First-principles data

formula, space group, system, theory, result
K4O5W, I4, "biaxial ε_∥ = -1%, (110) plane", PBEsol+D3(BJ)-ATM, computed minimum direct energy gap 3.752 eV
ordered Al0.5Ga0.5Te, Cm, "biaxial ε_∥ = +1.5%, (001) plane", HSE06+D3, computed minimum direct energy gap 1.448 eV; hole effective mass (harmonic mean over directions) 0.317 m_0; E_strained − E_unstrained 3.331 meV/atom; average in-plane stress (σ_xx + σ_yy)/2 (tensile > 0) 1.215 GPa
MgS4Sn3, R-3m, keeping the MgPb3S4 lattice, hybrid DFT (HSE06), computed minimum direct energy gap 0.498 eV
S3Se3TiZr2, R3, [11-20] axis strained uniaxially by -1%, HSE06+D3, "computed minimum direct energy gap 1.433 eV; E_strained − E_unstrained 0.994 meV/atom; σ (uniaxial, tension positive) -1.210 GPa"
C6I6, P21/c, "biaxial ε_∥ = -1.5%, (001) plane", TPSSh, computed minimum direct energy gap 1.973 eV
AgAlBaF6, P312, -, hybrid DFT (HSE06), computed minimum direct energy gap 5.115 eV; median optical transition energy 16.57 eV
InAl5As5Sb, Cm, +0.8% uniaxial strain along [010], B1WC, computed minimum direct energy gap 1.755 eV
C10H9ClN2O, P-1, -, optB88-vdW, computed minimum direct energy gap 3.081 eV
N2OSi2, Cmc21, -, PBEsol0, computed minimum direct energy gap 7.248 eV
AgCa2GaTe4, I-42m, -, RS-DDH, computed minimum direct energy gap 2.233 eV
ordered Mg0.6Hg0.4Se0.2Te0.8, R3m, "biaxial ε_∥ = -1%, (0001) plane", hybrid DFT (HSE06), computed minimum direct energy gap 1.200 eV; E_strained − E_unstrained 1.578 meV/atom; average in-plane stress (σ_xx + σ_yy)/2 (tensile > 0) -0.777 GPa
weberite-type La3NbO7, Pnma, "biaxial ε_∥ = -2.4%, (100) plane", DFT (r2SCAN), computed minimum direct energy gap 3.358 eV
HgZn6Te7, R3m, -, hybrid DFT (HSE06), computed minimum direct energy gap 1.369 eV
C2H2N6O4, P21/c, at 4 gigapascals, DD-PBE0, computed minimum direct energy gap 6.201 eV
Al3As4B2Sb, Cm, -, PBEsol+D3(BJ), computed minimum direct energy gap 0.852 eV
C6H8B2Te4, P-1, at 0.5 gigapascals, r2SCAN+D3(BJ), computed minimum direct energy gap 1.582 eV